Relaxed structures from a DFT study of these cases:
- a Si vacancy with added H near the interface of SiO2 on Si(001) (model 2)
- a Si vacancy near the interface of SiO2 on Si(001) (model 2)

They can include metastable forms and reference structures, such as a clean host or a free molecule. Learned potentials proposed many of the starting structures, and made any amorphous part.

A periodic cell (H7O84Si166, charge -1), relaxed in r2SCAN:
257
Lattice="12.1738 0 0 0 12.1738 0 0.0833 -0.0539 29.9199" pbc="T T T"
H 12.095 8.152 0.062
Si 9.042 6.913 0.202
Si 7.021 10.717 0.562
Si 4.104 5.221 0.654
O 7.829 7.897 0.668
Si 0.912 0.393 0.851
O 8.583 5.535 0.921
H 3.507 1.204 1.114
Si 10.051 2.984 1.117
O 3.86 6.77 1.055
Si 11.136 7.725 1.095
O 2.023 11.398 1.15
Si 4.893 1.729 1.222
Si 0.016 4.071 1.228
Si 10.89 11.621 1.286
O 2.967 9.07 1.884
Si 7.301 8.805 1.953
Si 6.127 0.025 2.228
Si 8.714 4.565 2.241
Si 1.113 2.313 2.329
Si 4.723 3.731 2.367
Si 3.525 7.619 2.413
Si 9.899 1.125 2.508
Si 12.034 6.042 2.471
Si 10.969 9.622 2.478
Si 2.492 10.534 2.461
Si 6.718 4.238 3.549
Si 5.566 7.967 3.517
Si 9.01 9.154 3.639
Si 4.33 11.464 3.63
Si 7.905 0.632 3.66
Si 2.946 2.981 3.694
Si 1.779 6.648 3.708
Si 10.251 5.432 3.831
Si 0.616 10.192 3.838
Si 11.623 1.787 3.904
Si 6.104 6.091 4.912
Si 3.656 1.133 4.994
Si 7.277 2.443 5.019
Si 4.918 9.68 5.031
Si 8.468 10.96 5.039
Si 2.368 4.811 5.063
Si 9.613 7.316 5.064
Si 10.939 3.631 5.181
Si 1.202 8.399 5.177
Si 0.028 12.074 5.15
Si 4.264 5.445 6.327
Si 1.874 0.531 6.441
Si 5.457 1.785 6.388
Si 7.828 6.668 6.426
Si 11.482 7.851 6.444
Si 3.081 9.059 6.418
Si 6.682 10.319 6.43
Si 10.313 11.508 6.427
Si 9.079 3.008 6.455
Si 0.593 4.241 6.501
Si 4.849 3.625 7.742
Si 9.712 1.166 7.785
Si 1.224 2.37 7.792
Si 8.462 4.845 7.801
Si 12.119 6.056 7.838
Si 3.65 7.236 7.765
Si 7.25 8.489 7.799
Si 10.914 9.686 7.796
Si 2.463 10.882 7.796
Si 6.06 12.128 7.78
Si 7.893 0.55 9.132
Si 11.559 1.756 9.145
Si 3.038 3.002 9.146
Si 1.808 6.676 9.147
Si 9.091 9.071 9.146
Si 0.601 10.283 9.127
Si 6.641 4.228 9.165
Si 10.295 5.432 9.178
Si 5.426 7.878 9.163
Si 4.259 11.496 9.18
Si 3.651 1.161 10.514
Si 7.257 2.361 10.485
Si 10.926 3.583 10.499
Si 2.416 4.84 10.494
Si 6.039 6.077 10.53
Si 9.711 7.277 10.53
Si 1.2 8.493 10.536
Si 8.498 10.901 10.497
Si 12.17 12.087 10.505
Si 4.803 9.664 10.578
Si 9.081 2.949 11.827
Si 0.58 4.242 11.837
Si 6.668 10.323 11.849
Si 1.839 0.487 11.867
Si 5.46 1.769 11.9
Si 4.215 5.453 11.896
Si 7.872 6.709 11.869
Si 11.543 7.893 11.893
Si 10.342 11.461 11.866
Si 2.978 9.024 11.993
Si 1.231 2.372 13.102
Si 8.43 4.804 13.113
Si 9.688 1.103 13.182
Si 4.892 3.64 13.226
Si 12.144 6.066 13.226
Si 7.303 8.572 13.241
Si 10.965 9.695 13.332
Si 6.021 12.088 13.263
Si 3.556 7.157 13.395
Si 2.407 10.876 13.368
Si 11.572 1.778 14.4
Si 10.219 5.44 14.424
Si 3.076 2.873 14.464
Si 7.865 0.498 14.58
Si 6.7 4.295 14.603
Si 5.497 7.881 14.556
Si 9.113 9.16 14.703
Si 4.273 11.421 14.739
Si 1.693 6.481 14.822
Si 0.579 10.306 14.794
H 2.652 3.963 15.4
Si 11.042 3.644 15.678
Si 7.436 2.429 15.825
Si 3.723 1.19 15.937
Si 6.373 6.23 15.942
Si 9.414 7.127 15.873
Si 12.156 0.152 15.973
Si 1.123 8.385 16.14
Si 4.875 9.538 16.118
Si 8.518 11.002 16.155
Si 0.796 4.792 16.472
O 7.926 6.667 16.502
Si 4.212 6.115 16.845
Si 9.414 2.668 17.111
Si 10.129 0.349 17.211
Si 1.784 1.027 17.247
Si 5.596 1.989 17.179
Si 11.411 7.289 17.227
Si 3.263 8.224 17.331
O 12.118 5.835 17.444
Si 6.761 10.003 17.526
O 5.348 3.405 17.925
Si 1.538 3.252 18.131
H 2.092 0.073 18.34
O 5.937 0.927 18.36
Si 4.294 4.503 18.496
O 9.113 3.45 18.55
O 11.052 7.65 18.773
O 10.346 10.154 18.841
O 2.929 3.678 18.863
O 3.058 8.579 18.936
Si 6.044 11.633 19.01
O 0.386 3.338 19.304
Si 10.651 11.681 19.307
O 6.388 7.129 19.547
Si 7.163 8.566 19.472
Si 10.281 8.755 19.631
O 4.604 11.257 19.662
O 12.187 11.822 19.847
O 4.9 4.972 19.935
O 8.741 8.339 19.855
Si 8.976 3.211 20.146
O 7.119 11.695 20.232
O 8.053 1.922 20.42
Si 2.993 8.309 20.524
Si 5.426 6.338 20.596
H 6.563 9.331 20.587
O 9.716 12.043 20.593
O 2.47 0.027 20.813
O 10.432 2.888 20.759
Si 12.033 3.057 20.803
O 1.492 7.846 20.942
Si 8.235 0.414 20.966
O 8.312 4.453 20.957
O 4.139 7.256 20.996
O 11.149 8.993 20.971
Si 3.732 11.209 21.01
Si 0.891 0.174 21.109
O 3.227 9.708 21.297
O 0.546 1.72 21.385
Si 0.109 8.13 21.737
O 0.172 4.224 21.864
O 6.302 5.886 21.899
O 11.565 6.715 21.99
Si 7.376 4.727 22.263
O 4.635 11.629 22.28
H 8.07 0.339 22.421
O 0.598 11.496 22.435
O 6.669 3.33 22.714
Si 11.987 5.432 22.853
O 0.381 8.952 23.108
O 8.252 5.194 23.557
Si 0.103 10.479 23.564
O 4.989 1.559 23.716
O 1.127 5.815 23.698
Si 4.642 -0.007 23.792
O 10.705 10.787 23.805
O 10.831 5.165 23.933
Si 6.135 2.62 24.066
O 3.19 11.951 24.467
Si 9.432 4.753 24.581
O 5.737 11.42 24.702
O 9.526 3.145 24.751
O 8.217 10.607 24.792
O 7.309 1.831 24.872
O 5.577 6.355 24.929
O 0.943 10.706 24.94
O 5.487 3.753 25.007
O 3.211 5.207 24.988
O 6.307 8.878 24.951
Si 9.727 11.09 25.051
Si 1.625 5.396 25.159
O 9.645 0.524 25.291
Si 6.741 10.373 25.379
Si 8.811 1.899 25.479
Si 4.724 5.084 25.459
Si 2.406 11.054 25.546
O 0.948 3.966 25.576
Si 6.027 7.589 25.864
O 3.264 9.726 25.904
O 9.218 5.462 26.034
O 1.263 6.596 26.196
O 10.319 10.17 26.239
O 2.916 2.518 26.501
Si 1.368 2.914 26.743
O 7.362 7.22 26.7
O 0.459 1.547 26.823
O 4.832 7.899 26.909
O 6.696 10.488 27.015
O 2.216 11.809 26.965
O 8.752 2.228 27.058
O 4.728 5.123 27.078
H 3.597 2.563 27.18
Si 8.274 6.001 27.241
Si 3.714 8.99 27.285
O 12.02 8.486 27.501
Si 1.087 7.407 27.589
Si 11.143 9.865 27.581
Si 0.912 0.239 27.703
O 7.3 4.785 27.719
O 2.422 8.269 27.935
O 12.039 11.192 27.858
O 5.439 2.881 28.068
O 1.13 3.691 28.125
Si 5.765 4.479 28.12
O 5.521 0.263 28.27
O 4.417 10.031 28.323
Si 5.84 10.833 28.377
O 9.274 0.133 28.512
O 9.126 6.561 28.509
Si 8.867 1.701 28.563
O 0.912 6.261 28.739
O 10.019 9.776 28.772
Si 5.86 1.648 29.05
O 1.235 0.762 29.206
O 7.45 1.8 29.331
Si 1.3 4.765 29.299
O 9.875 2.622 29.424
O 5.477 5.1 29.579
Si 9.388 11.072 29.599
O 2.872 4.694 29.747

A periodic cell (H7O84Si166, charge -1), relaxed in r2SCAN:
257
Lattice="12.1738 0 0 0 12.1738 0 0.0833 -0.0539 29.9199" pbc="T T T"
H 12.097 8.195 0.075
Si 9.044 6.952 0.212
Si 7.007 10.749 0.559
Si 4.082 5.256 0.671
O 7.828 7.934 0.676
Si 0.905 0.418 0.833
O 8.584 5.573 0.927
H 3.494 1.236 1.131
Si 10.032 3.017 1.112
O 3.833 6.806 1.069
Si 11.136 7.765 1.107
Si 4.88 1.761 1.233
Si 12.169 4.106 1.238
O 2.014 11.43 1.157
Si 10.883 11.651 1.281
O 2.951 9.111 1.9
Si 7.292 8.844 1.956
Si 6.117 0.058 2.231
Si 8.706 4.604 2.247
Si 1.103 2.344 2.318
Si 4.71 3.767 2.375
Si 3.51 7.66 2.428
Si 9.89 1.158 2.502
Si 12.026 6.08 2.481
Si 10.963 9.663 2.488
Si 2.48 10.576 2.475
Si 6.708 4.286 3.546
Si 5.556 8.013 3.522
Si 9.001 9.2 3.644
Si 4.319 11.509 3.635
Si 7.896 0.672 3.657
Si 2.929 3.022 3.693
Si 1.766 6.694 3.723
Si 10.241 5.474 3.838
Si 11.614 1.826 3.898
Si 0.602 10.241 3.855
Si 6.096 6.138 4.911
Si 3.645 1.182 4.995
Si 7.274 2.494 5.008
Si 4.907 9.728 5.037
Si 8.456 11.006 5.045
Si 2.36 4.855 5.068
Si 9.607 7.362 5.069
Si 10.936 3.672 5.18
Si 1.194 8.449 5.193
Si 12.182 12.126 5.164
Si 4.258 5.498 6.327
Si 1.862 0.587 6.444
Si 5.452 1.85 6.372
Si 7.819 6.713 6.424
Si 3.074 9.116 6.432
Si 6.667 10.374 6.434
Si 10.288 11.567 6.444
Si 9.073 3.054 6.451
Si 0.585 4.291 6.505
Si 11.471 7.907 6.456
Si 4.847 3.682 7.74
Si 6.059 0.034 7.765
Si 9.681 1.225 7.811
Si 1.217 2.425 7.798
Si 8.459 4.889 7.796
Si 12.113 6.109 7.842
Si 3.649 7.289 7.769
Si 7.236 8.535 7.791
Si 10.903 9.748 7.805
Si 2.46 10.949 7.805
Si 11.546 1.809 9.145
Si 3.036 3.067 9.145
Si 1.806 6.734 9.147
Si 9.066 9.131 9.137
Si 0.592 10.359 9.133
Si 7.85 0.629 9.171
Si 6.642 4.275 9.162
Si 10.285 5.481 9.175
Si 5.426 7.926 9.171
Si 4.268 11.607 9.164
Si 12.169 -0.01 10.528
Si 3.642 1.248 10.538
Si 7.182 2.434 10.55
Si 10.906 3.628 10.498
Si 2.418 4.901 10.494
Si 6.053 6.11 10.532
Si 9.689 7.335 10.51
Si 1.206 8.565 10.522
Si 4.848 9.779 10.519
Si 8.482 10.958 10.495
Si 9.06 2.984 11.829
Si 0.578 4.274 11.818
Si 1.833 0.604 11.897
Si 4.224 5.509 11.897
Si 7.88 6.749 11.884
Si 11.521 7.962 11.853
Si 3.022 9.216 11.892
Si 6.672 10.393 11.874
Si 10.329 11.502 11.853
Si 5.356 1.907 12.021
Si 8.426 4.826 13.127
Si 12.12 6.114 13.139
Si 9.643 1.117 13.173
Si 1.217 2.465 13.176
Si 3.699 7.391 13.186
Si 5.984 -0.008 13.277
Si 7.346 8.625 13.258
Si 10.982 9.747 13.321
Si 4.691 3.777 13.444
Si 2.423 10.986 13.357
Si 11.526 1.764 14.374
Si 10.258 5.423 14.425
Si 1.776 6.876 14.4
Si 7.838 0.521 14.59
Si 6.68 4.34 14.633
Si 5.544 7.947 14.57
Si 9.173 9.163 14.714
Si 2.746 3.211 14.826
Si 0.599 10.393 14.763
Si 4.252 11.535 14.771
H 2.198 5.699 15.206
Si 10.959 3.567 15.693
Si 7.389 2.444 15.849
Si 9.527 7.11 15.873
Si 12.148 0.181 15.977
Si 3.625 1.319 15.979
Si 6.451 6.277 15.962
Si 1.246 8.476 16.019
Si 4.894 9.596 16.134
Si 8.507 10.995 16.135
Si 0.882 4.227 16.489
O 8.023 6.694 16.507
Si 4.32 6.09 16.87
O 0.437 5.746 17.016
Si 11.718 7.137 17.017
Si 9.366 2.604 17.149
Si 10.111 0.293 17.197
Si 5.554 1.994 17.208
Si 3.321 8.2 17.301
Si 1.798 0.853 17.364
Si 6.797 9.98 17.537
O 5.388 3.377 18.04
H 2.106 11.86 18.227
O 5.933 0.863 18.314
Si 1.556 3.022 18.365
Si 4.315 4.489 18.55
O 9.152 3.378 18.606
O 11.471 7.466 18.606
O 10.533 9.962 18.69
O 2.955 3.651 18.919
O 3.003 8.494 18.907
Si 6.01 11.591 19.016
Si 10.646 11.5 19.224
Si 7.417 8.441 19.345
O 8.987 7.955 19.36
Si 10.508 8.501 19.379
O 0.489 3.164 19.597
O 6.442 7.148 19.554
O 4.539 11.233 19.611
O 12.147 11.755 19.814
O 4.904 5.002 19.981
Si 8.979 3.129 20.196
O 6.978 11.677 20.318
O 8.107 1.8 20.433
Si 2.996 8.284 20.509
O 9.622 11.763 20.465
Si 5.473 6.369 20.604
H 7.235 9.253 20.568
O 2.411 0.024 20.788
O 11.165 8.743 20.834
O 10.413 2.85 20.874
Si 8.233 0.276 20.953
Si 12.008 2.878 21.038
O 8.275 4.37 20.968
O 4.205 7.312 20.995
O 1.541 7.761 21
Si 3.684 11.208 20.972
Si 0.83 0.013 21.122
O 3.183 9.706 21.249
O 0.368 1.472 21.612
Si 0.096 7.942 21.702
O 6.346 5.908 21.906
O 11.627 6.474 21.873
O 0.182 3.973 22.16
O 4.583 11.648 22.238
Si 7.363 4.702 22.276
O 0.625 11.154 22.325
H 8.18 0.205 22.416
O 6.609 3.33 22.725
Si 11.998 5.33 22.931
O 0.181 8.73 23.124
Si 12.227 10.289 23.539
O 8.253 5.156 23.564
O 4.953 1.544 23.74
O 1.126 5.826 23.733
Si 4.599 -0.024 23.764
O 10.695 10.756 23.793
O 10.821 5.222 24.016
Si 6.106 2.603 24.08
O 3.143 11.904 24.425
Si 9.42 4.746 24.612
O 5.703 11.39 24.654
O 7.308 1.818 24.85
O 9.537 3.136 24.759
O 8.197 10.614 24.778
O 5.596 6.343 24.95
O 0.941 10.543 24.881
O 5.478 3.732 25.043
O 3.222 5.211 25.003
O 6.302 8.87 24.963
Si 9.714 11.077 25.036
Si 1.64 5.41 25.19
O 9.643 0.513 25.277
Si 6.72 10.377 25.363
Si 8.806 1.888 25.469
Si 4.733 5.08 25.478
Si 2.372 10.989 25.501
O 0.964 3.981 25.607
Si 6.026 7.587 25.884
O 3.276 9.703 25.894
O 9.182 5.445 26.063
O 1.283 6.615 26.22
O 10.295 10.155 26.229
O 2.902 2.475 26.575
O 7.357 7.232 26.729
O 0.441 1.562 26.823
Si 1.361 2.921 26.775
O 4.829 7.895 26.928
O 2.147 11.768 26.899
O 8.728 2.223 27.047
O 6.672 10.525 26.996
O 4.723 5.136 27.096
H 3.606 2.661 27.206
Si 8.264 6.012 27.273
Si 3.712 8.993 27.292
O 12.01 8.503 27.508
Si 1.081 7.43 27.606
Si 11.116 9.873 27.579
Si 0.889 0.237 27.68
O 7.293 4.802 27.769
O 11.992 11.213 27.847
O 2.414 8.294 27.954
O 5.419 2.91 28.093
O 1.108 3.705 28.15
Si 5.754 4.504 28.152
O 5.497 0.288 28.273
O 4.41 10.048 28.318
Si 5.826 10.86 28.368
O 9.265 0.153 28.515
O 9.133 6.588 28.521
Si 8.85 1.719 28.561
O 0.893 6.285 28.753
O 9.994 9.791 28.772
Si 5.841 1.667 29.06
O 1.245 0.748 29.179
O 7.434 1.814 29.33
Si 1.281 4.79 29.314
O 9.85 2.654 29.418
O 5.458 5.14 29.6
Si 9.376 11.093 29.602
O 2.856 4.724 29.756

A periodic cell (H7O84Si166, charge -1), relaxed in r2SCAN:
257
Lattice="12.1738 0 0 0 12.1738 0 0.0833 -0.0539 29.9199" pbc="T T T"
H 12.13 8.178 0.054
Si 9.071 6.93 0.191
Si 7.032 10.737 0.552
Si 4.131 5.249 0.676
O 7.863 7.916 0.666
Si 0.951 0.396 0.833
O 8.62 5.553 0.915
H 3.548 1.227 1.127
Si 10.073 2.994 1.099
O 3.918 6.804 1.067
Si 11.171 7.74 1.085
Si 4.934 1.755 1.231
Si 0.037 4.079 1.225
O 2.066 11.413 1.157
Si 10.921 11.63 1.264
O 3.015 9.092 1.895
Si 7.335 8.826 1.95
Si 6.163 0.044 2.23
Si 8.751 4.582 2.233
Si 1.152 2.322 2.31
Si 4.759 3.754 2.379
Si 3.571 7.643 2.428
Si 9.938 1.136 2.494
Si 12.073 6.057 2.461
Si 11.009 9.639 2.468
Si 2.535 10.552 2.471
Si 6.762 4.262 3.548
Si 5.614 7.988 3.528
Si 9.052 9.175 3.633
Si 4.376 11.481 3.64
Si 7.949 0.647 3.655
Si 2.979 2.992 3.691
Si 1.819 6.661 3.705
Si 10.293 5.448 3.822
Si 0.654 10.206 3.836
Si 11.666 1.798 3.888
Si 6.157 6.112 4.918
Si 3.699 1.151 4.996
Si 7.331 2.467 5.009
Si 4.975 9.698 5.046
Si 8.517 10.979 5.04
Si 2.414 4.826 5.061
Si 9.664 7.334 5.056
Si 0.072 12.09 5.144
Si 10.994 3.646 5.166
Si 1.248 8.414 5.175
Si 4.314 5.461 6.324
Si 1.916 0.546 6.44
Si 5.51 1.814 6.372
Si 9.14 3.026 6.443
Si 7.889 6.684 6.427
Si 11.53 7.866 6.444
Si 3.128 9.074 6.42
Si 6.745 10.334 6.444
Si 10.362 11.526 6.428
Si 0.642 4.254 6.498
Si 4.904 3.644 7.74
Si 6.12 -0.007 7.763
Si 9.773 1.19 7.783
Si 1.278 2.387 7.793
Si 8.536 4.86 7.795
Si 12.175 6.07 7.835
Si 3.705 7.251 7.764
Si 7.33 8.499 7.815
Si 10.969 9.704 7.796
Si 2.508 10.897 7.796
Si 7.95 0.579 9.122
Si 3.091 3.025 9.147
Si 6.715 4.236 9.144
Si 1.864 6.685 9.148
Si 0.644 10.302 9.137
Si 4.313 11.552 9.148
Si 11.619 1.77 9.152
Si 10.365 5.437 9.187
Si 5.491 7.891 9.153
Si 9.178 9.073 9.179
Si 3.687 1.185 10.521
Si 7.304 2.377 10.486
Si 11 3.594 10.517
Si 2.472 4.858 10.506
Si 6.118 6.077 10.504
Si 1.254 8.502 10.534
Si 4.887 9.726 10.513
Si 8.561 10.931 10.485
Si 0.055 12.11 10.523
Si 9.827 7.268 10.575
Si 9.143 2.95 11.819
Si 6.727 10.369 11.826
Si 1.873 0.552 11.904
Si 5.49 1.811 11.897
Si 0.661 4.217 11.877
Si 4.307 5.452 11.872
Si 7.945 6.717 11.855
Si 3.057 9.146 11.894
Si 10.392 11.472 11.869
Si 11.676 7.845 11.991
Si 8.523 4.818 13.097
Si 9.744 1.114 13.199
Si 1.354 2.419 13.215
Si 3.73 7.318 13.189
Si 7.409 8.616 13.193
Si 6.047 12.119 13.245
Si 4.833 3.615 13.264
Si 11.014 9.694 13.332
Si 0.185 5.996 13.364
Si 2.449 10.918 13.353
Si 11.623 1.793 14.43
Si 6.735 4.256 14.515
Si 10.293 5.435 14.473
Si 5.58 7.999 14.466
Si 7.89 0.505 14.568
Si 3.02 3.18 14.699
Si 9.158 9.159 14.705
Si 4.289 11.486 14.731
Si 2.14 6.626 14.769
Si 0.604 10.337 14.769
Si 10.83 3.546 15.746
Si 7.345 2.401 15.826
Si 6.307 6.214 15.754
Si 3.632 1.257 15.88
H 1.375 4.996 15.937
Si 9.365 7.107 15.877
Si 12.131 0.135 16
Si 1.145 8.372 16.027
Si 4.869 9.579 16.079
Si 8.492 10.985 16.141
O 7.823 6.653 16.422
Si 3.925 6.121 16.637
Si 0.376 4.483 16.93
Si 5.479 1.98 17.132
Si 10.09 0.267 17.242
Si 9.263 2.554 17.165
Si 11.429 7.294 17.156
Si 1.788 0.878 17.289
Si 3.185 8.309 17.287
Si 6.729 10.025 17.522
O 11.947 5.828 17.682
O 5.227 3.436 17.826
H 2.106 11.963 18.247
O 5.921 0.972 18.336
Si 4.105 4.48 18.349
Si 1.407 2.983 18.368
O 11.304 8.142 18.534
O 9.087 3.364 18.613
O 2.827 3.617 18.861
O 3.078 8.589 18.911
Si 5.992 11.679 19
O 9.842 10.198 19.207
Si 7.263 8.48 19.344
O 8.799 7.876 19.423
Si 10.469 11.676 19.41
O 6.215 7.235 19.479
Si 10.202 8.678 19.559
O 4.525 11.357 19.627
O 0.449 2.927 19.691
O 4.725 5.123 19.707
O 12.04 11.658 19.874
Si 8.888 3.221 20.212
O 7.054 11.736 20.235
O 7.881 2.003 20.519
Si 5.293 6.386 20.515
Si 2.932 8.367 20.503
H 7.075 9.283 20.573
O 9.643 0.109 20.673
O 2.322 0.04 20.799
O 10.311 2.929 20.915
O 8.223 4.509 20.944
O 1.41 7.97 20.892
Si 8.104 0.488 21.024
O 4.026 7.279 21.015
O 10.933 8.694 20.994
Si 3.648 11.285 20.973
Si 11.9 2.78 21.116
Si 0.744 12.122 21.166
O 3.226 9.758 21.259
O 0.166 1.348 21.721
Si 12.181 7.943 21.696
O 6.162 5.86 21.795
O 11.717 6.402 21.768
O 0.152 3.884 22.206
Si 7.269 4.756 22.24
O 4.553 11.751 22.225
O 0.648 11.032 22.333
H 7.904 0.35 22.471
O 6.575 3.362 22.727
Si 11.982 5.292 22.895
O 0.124 8.647 23.164
O 8.149 5.243 23.53
Si 12.212 10.217 23.564
O 1.087 5.788 23.73
Si 4.575 0.012 23.771
O 4.918 1.583 23.786
O 10.692 10.738 23.793
O 10.737 5.273 23.909
Si 6.088 2.635 24.092
O 3.119 11.894 24.415
Si 9.348 4.8 24.54
O 5.691 11.407 24.631
O 9.468 3.186 24.68
O 8.187 10.635 24.779
O 7.283 1.839 24.862
O 0.939 10.484 24.895
O 3.197 5.206 25.001
O 5.557 6.373 24.952
O 6.286 8.888 24.957
Si 9.707 11.1 25.022
O 5.481 3.77 25.057
O 9.639 0.545 25.208
Si 1.613 5.4 25.188
Si 8.804 1.92 25.429
Si 6.704 10.397 25.354
Si 4.707 5.103 25.486
Si 2.368 10.969 25.497
O 0.932 3.978 25.621
Si 6.015 7.609 25.885
O 3.293 9.701 25.894
O 9.161 5.478 26.009
O 1.268 6.622 26.199
O 10.292 10.199 26.231
O 2.907 2.463 26.489
O 7.353 7.25 26.717
O 0.445 1.555 26.839
Si 1.376 2.906 26.761
O 2.146 11.758 26.889
O 8.799 2.238 27.013
O 4.836 7.907 26.951
O 6.654 10.536 26.986
H 3.616 2.591 27.129
O 4.7 5.149 27.105
Si 8.257 6.019 27.241
Si 3.711 8.999 27.302
O 12 8.498 27.492
Si 1.076 7.426 27.594
Si 11.117 9.875 27.572
Si 0.9 0.226 27.685
O 7.284 4.801 27.714
O 2.405 8.298 27.945
O 12.005 11.203 27.86
O 5.415 2.904 28.068
Si 5.753 4.498 28.13
O 1.201 3.681 28.152
O 5.5 0.289 28.278
O 4.402 10.058 28.33
Si 5.825 10.861 28.371
O 9.28 0.149 28.497
Si 8.885 1.721 28.528
O 9.133 6.567 28.498
O 0.908 6.264 28.729
O 9.996 9.782 28.763
Si 5.864 1.675 29.044
O 1.284 0.728 29.179
O 7.46 1.834 29.274
Si 1.322 4.781 29.308
O 9.888 2.637 29.404
O 5.497 5.113 29.593
Si 9.392 11.092 29.591
O 2.888 4.745 29.777
